First-principles data

reaction 2 AlH3(N(CH3)3)(g) + NiCp(NO)(g) → NiAl(s) + AlCp(g) + 2 N(CH3)3(g) + 1/2 H2(g) + NH3(g) + H2O(g) | ωB97M(2) with measured sublimation enthalpies and rev-vdW-DF2's formation energy of the solid (remark: the same calculation in ωB97M-V missed its lab check) | reaction enthalpy at 298 K -3.06 eV
the reaction TaH3Cp2(g) + 2 SiH3CH3(g) → TaSi2(s) + 2 CpH(g) + 2/3 CH3CCH(g) + 31/6 H2(g) | ωB97M(2) with measured sublimation enthalpies and rev-vdW-DF2's formation energy of the solid (remark: the same calculation in ωB97M-V missed its lab check) | reaction enthalpy at 298 K 2.51 eV
reaction Mo(N(CH3)2)4(g) + 4 BH3(g) → Mo(s) + 4 BH2N(CH3)2(g) + 2 H2(g) | CCSD(T) with measured sublimation enthalpies | reaction enthalpy at 298 K -8.63 eV
reaction Co(EtCp)2(g) + 5 CH3OH(g) → Co(s) + 7 C2H4(g) + 5 HCHO(g) | ωB97M(2) with measured sublimation enthalpies (remark: the same calculation in ωB97M-V missed its lab check) | reaction enthalpy at 298 K 8.28 eV
reaction 1/2 [ScCl3]2(g) + 4 SiH4(g) → ScSi(s) + 3 SiH3Cl(g) + 7/2 H2(g) | CCSD(T) with measured sublimation enthalpies and rev-vdW-DF2's formation energy of the solid | reaction enthalpy at 298 K 1.13 eV
the reaction 2 NiCp(NO)(g) + 5/2 [AlH(CH3)2]2(g) → Ni2Al3(s) + 2 AlCp(g) + 2 CO(g) + 3/2 H2(g) + N2(g) + 8 CH4(g) | ωB97M(2) with measured sublimation enthalpies and rev-vdW-DF2's formation energy of the solid (remark: the same calculation in ωB97M-V missed its lab check) | reaction enthalpy at 298 K -6.06 eV
reaction Ni(Me-amd)2(g) + 2/5 (CH3)3CNH2(g) → Ni(s) + 16/5 CH3NHCHCH2(g) + 3/5 N2(g), Me-amd: N,N'-dimethylacetamidinate | CCSD(T) with measured sublimation enthalpies | reaction enthalpy at 298 K 1.18 eV
reaction Ru(hfac)2(CO)2(g) + 6 HCOOH(g) → Ru(s) + 18 CO(g) + H2(g) + 12 HF(g), hfac: hexafluoroacetylacetonate | ωB97M(2) with measured sublimation enthalpies (remark: the same calculation in ωB97M-V missed its lab check) | reaction enthalpy at 298 K 6.48 eV
reaction Pt(CH3)3Cp(g) + 23 H2O2(g) → Pt(s) + 8 CO2(g) + 30 H2O(g) | ωB97M-V with measured sublimation enthalpies (remark: this method missed its lab check) | reaction enthalpy at 298 K -77.11 eV
reaction Ti(CH3CH(CH3)O)4(g) + 1/2 [AlI3]2(g) + 3/2 H2(g) → TiAl(s) + 2 CH3CH(CH3)OH(g) + 2 CH3C(CH3)O(g) + 3 HI(g) | ωB97M-V with measured sublimation enthalpies and rev-vdW-DF2's formation energy of the solid (remark: this method missed its lab check) | reaction enthalpy at 298 K 7.29 eV
reaction Cu(P(CH3)3)Cp(g) + 5/18 Al(C2H5)3(g) → Cu(s) + 5/18 Al(C2H5)2Cp(g) + 5/6 CpH(g) + P(CH3)3(g) | CCSD(T) with measured sublimation enthalpies | reaction enthalpy at 298 K 0.39 eV
W(C6H6)2(g) + 6 HCHO(g) → W(s) + 6 C2H2(g) + 6 CO(g) + 6 H2(g) | CCSD(T) with measured sublimation enthalpies | reaction enthalpy at 298 K 10.17 eV
reaction Rh(acac)(CO)2(g) + 19/6 O3(g) → Rh(s) + 3 CO2(g) + 4 CO(g) + 7/2 H2O(g), acac: acetylacetonate | CCSD(T) with measured sublimation enthalpies | reaction enthalpy at 298 K -23.87 eV
the reaction MoCl5(g) + 9/2 SiH4(g) → MoSi2(s) + 5/2 SiCl2(g) + 9 H2(g) | CCSD(T) with measured sublimation enthalpies and rev-vdW-DF2's formation energy of the solid | reaction enthalpy at 298 K -3.07 eV
reaction Co(tmeda)Cl2(g) + 3 SiH3CH3(g) → CoSi2(s) + tmeda(g) + SiCl2(g) + 3/2 C2H2(g) + 15/2 H2(g), tmeda: tetramethylethylenediamine | ωB97M-V with measured sublimation enthalpies and rev-vdW-DF2's formation energy of the solid (remark: this method missed its lab check) | reaction enthalpy at 298 K 5.09 eV
the reaction 5 Ti(N(CH3)2)2Cl2(g) + 11 Si2Cl6(g) → Ti5Si3(s) + 19 SiCl4(g) + 10 CH3NCH2(g) + 5 H2(g) | CCSD(T) with measured sublimation enthalpies and rev-vdW-DF2's formation energy of the solid | reaction enthalpy at 298 K 12.11 eV
reaction Ti(CH3)2Cp2(g) + SiH3CH3(g) → TiSi(s) + 16/7 CpH(g) + H2(g) + 11/7 CH4(g) | ωB97M-V with measured sublimation enthalpies and rev-vdW-DF2's formation energy of the solid (remark: this method missed its lab check) | reaction enthalpy at 298 K -0.19 eV
reaction Ti(CH3)2Cp2(g) + 2/3 Si3H8(g) → TiSi2(s) + 4 CH3CCH(g) + 8/3 H2(g) | CCSD(T) with measured sublimation enthalpies and rev-vdW-DF2's formation energy of the solid | reaction enthalpy at 298 K 4.88 eV